DFT results

Formula, Symmetry, Functional, Remark, Result
LaZn3Pt2, #191, SevenNet-l3i5 (machine-learned potential), -, shear modulus (VRH average) 35.39 GPa; isotropic Young's modulus in the Voigt–Reuss–Hill (VRH) scheme 96.62 GPa; c11 148.9 GPa; c12 89.80 GPa; c13 102.5 GPa; c33 206.0 GPa
Ta3Nb2VN6, #174, PET-OMat-S (machine-learned potential), -, shear modulus (VRH average) 153.8 GPa; isotropic Young's modulus in the Voigt–Reuss–Hill (VRH) scheme 391.1 GPa; c11 468.1 GPa; c12 215.0 GPa; c13 153.9 GPa; c33 592.3 GPa
CsTlSnF6, #156, DFT-PBE, -, "shear modulus (VRH average) 5.69 GPa; isotropic Young's modulus in the Voigt–Reuss–Hill (VRH) scheme 13.98 GPa; ω_max(Γ) of the simulation cell 522.0 cm-1; ν (Hill average) 0.228; polycrystalline longitudinal elastic wave velocity vl 1.823 km/s; speed of sound (shear waves, polycrystal) 1.082 km/s"
Sc2AlInN4, #8, SevenNet-l3i5 (machine-learned potential), -, "shear modulus (VRH average) 102.9 GPa; isotropic Young's modulus in the Voigt–Reuss–Hill (VRH) scheme 263.5 GPa; ω_max(Γ) of the simulation cell 624.2 cm-1; E_mix (ref. ScInN2 and ScAlN2, both C2/m) 23.50 meV/atom"
In5N2P3, #44, PET-OMAD-S (machine-learned potential), -, shear modulus (VRH average) 34.69 GPa; isotropic Young's modulus in the Voigt–Reuss–Hill (VRH) scheme 91.11 GPa
HfSnS2Se2, #6, MACE-MPA-0+D3(BJ) (machine-learned potential), -, shear modulus (VRH average) 18.32 GPa; isotropic Young's modulus in the Voigt–Reuss–Hill (VRH) scheme 46.48 GPa; ν (Hill average) 0.269
Hf3Ti3N4O6, #38, DFT (LDA), -, shear modulus (VRH average) 80.18 GPa; isotropic Young's modulus in the Voigt–Reuss–Hill (VRH) scheme 212.4 GPa; ν (Hill average) 0.325
cubic CsHgCl3, -, DFT-PBE, doubtful, shear modulus (VRH average) 9.63 GPa; isotropic Young's modulus in the Voigt–Reuss–Hill (VRH) scheme 25.93 GPa; c11 41.68 GPa; c12 21.12 GPa; c44 9.23 GPa; ν (Hill average) 0.345
ordered Si0.375Ge0.625, #215, DFT (LDA), -, shear modulus (VRH average) 60.13 GPa; isotropic Young's modulus in the Voigt–Reuss–Hill (VRH) scheme 145.2 GPa; mixing energy relative to Si and Ge in the Fd-3m structure 16.33 meV/atom; ν (Hill average) 0.207; empirical-model Hv 9.079 GPa; polycrystalline longitudinal elastic wave velocity vl 6.049 km/s
ordered Si0.5Sn0.25Ge0.25, #25, DFT (LDA), -, shear modulus (VRH average) 49.86 GPa; isotropic Young's modulus in the Voigt–Reuss–Hill (VRH) scheme 122.2 GPa
In2AlGaO6, #146, MACE-MPA-0 (machine-learned potential), -, "shear modulus (VRH average) 81.32 GPa; isotropic Young's modulus in the Voigt–Reuss–Hill (VRH) scheme 210.1 GPa; ω_max(Γ) of the simulation cell 628.1 cm-1; ν (Hill average) 0.291; polycrystalline longitudinal elastic wave velocity vl 6.582 km/s; speed of sound (shear waves, polycrystal) 3.571 km/s"
Fe7WNi2, #38, EAM (force field), doubtful: it relaxed to a cell whose proportions differ from the given one's by over 8%, "shear modulus (VRH average) 70.44 GPa; isotropic Young's modulus in the Voigt–Reuss–Hill (VRH) scheme 185.7 GPa; ω_max(Γ) of the simulation cell 322.7 cm-1; E_mix (ref. Fe4Ni and W4Ni, both Fmmm) -21.44 meV/atom; ν (Hill average) 0.318; polycrystalline longitudinal elastic wave velocity vl 5.269 km/s"